[r2SCAN ΔSCF] O-enriched TiN(001)/monoclinic ZrO₂(010)/TiN(001) heterostructure (O excess of 5.5 nm⁻²), O atom (bonded to 1 Ti at 1.98 Å and 2 Zr at 2.08 to 2.17 Å; 0.9 Å from the defect's centre; 2.0 Å into the monoclinic ZrO2(010) from the electrode's outer plane) at an O vacancy (2.0 Å into the monoclinic ZrO2(010) from the electrode's outer plane) in a stack (remark: atoms' shifts narrowly missed their lab check; one small model of the interface; includes a wider rearrangement of the stack; atoms move off their sites; the defect has rebonded away from its first site; the oxide's binding energies are probably too high): O 1s BE (vs. EF, calibrated to one measured line) = 530.31 eV
[r2SCAN+rVV10] initially bare bixbyite In2O3(111), after replacing 1.7 O per nm² by S, reaction O(surface) + H2S(g) → S(surface) + H2O(g), 1.78 nm² cell (remark: not checked against measurements): mean reaction energy between zero coverage and this coverage = -1.31 eV, coverage-averaged reaction energy, 0.6 nm⁻² → this coverage = -1.28 eV
[r²SCAN] a-InGaO (In:Ga = 2:1), In atom (neighbours O at 2.17, 2.23, 2.23, 2.25 and 2.29 Å; H at 1.86 Å; nearest metal In at 3.19 Å; 1.86 Å from the defect) at an O vacancy holding two H (charge 0; as two H on metals; the missing O was bonded to 4 In; nearest metals In at 2.1 Å, In at 2.2 Å, In at 2.6 Å, In at 2.6 Å and In at 3.5 Å) (remark: such values missed their lab check, which had only other elements; a learned potential made the glass): C_Q (e²qQ/h) of ¹¹⁵In = 132 MHz, electric field gradient asymmetry parameter = 0.65
[transition-state theory on r2SCAN+rVV10] amorphous SiO₂ with 4.1×10¹⁴ OH/cm², reaction [C4H7O2]* + MoO2Cl2 → Cl* + [C4H7O2]MoO2Cl at a full inhibitor layer of butanoic acid (bound by nPrCOOH + OH* → C4H7O2* + H2O; 3.4 per nm²), less one molecule per cell,, in-plane cell area 1.45 nm², pressure of the gas 10 Pa (remark: not checked against measurements; from a constrained structure, not a true saddle; one patch of a glass that a learned potential made; the separated products may be too high; the slab has a lower form; with estimated vibrations): common logarithm of the net per-site reaction rate in s⁻¹ at 250 °C, competition from other reactions ignored = -8.5, common logarithm of the net per-site reaction rate in s⁻¹ at 400 °C, competition from other reactions ignored = -6.8, common logarithm of the net per-site reaction rate in s⁻¹ at 550 °C, competition from other reactions ignored = -5.7
[r2SCAN on HSE06 geometries] HfZrO₄ (hafnium zirconate) (space group Pc), aluminum on the hafnium site, polar orthorhombic phase, Hf and Zr in alternate (001) planes, charge +1, spin 1, about C1 symmetry, nucleus: Hf with 7 O at 2.02 to 2.23 Å, 3.73 Å from the atom with the most spin (remark: a lower, rearranged state exists): local spin population from Voronoi analysis = -0.016 electrons
[r²SCAN] H_i in a-In-Ga-Zn-O (In:Ga:Zn = 1:3:2), H attached to Zn (1.69 Å) and a second Zn (2.06 Å), 2.79 Å from the closest O, charge state q = -1 (remark: a learned potential made the glass; this method's wavenumbers just missed their lab check): highest harmonic wavenumber of H = 1294 cm^-1, H Bader charge = -0.49 e
[r2SCAN+rVV10] the 180° domain wall on (110) in polar orthorhombic (Pca21) ZrO2, with the tetragonal pattern kept and the polar layers in register: lav(Zr), domain interior = 2.160 Å, mean bond length of Zr at the wall = 2.187 Å, ⟨d(Zr)⟩, saddle point of wall motion = 2.171 Å
[r2SCAN+rVV10] clean GaN(10-10), reaction B(C2H5)3(g) → B(C2H5)2* + C2H5* (dissociative adsorption; B(C2H5)2 goes to the N atom and C2H5 to the Ga atom) at two top atoms that surface each other across a trough (bare Ga and bare N), 1.32 nm² cell (remark: this method missed its lab check on barriers): activation energy with respect to the adsorbed reactant = 0.55 eV, ETS − E(separated reactants) = -1.09 eV, reverse activation barrier Ea(rev) = 0.79 eV, ΔE‡_overall, largest rise from any state to a subsequent one = 0.55 eV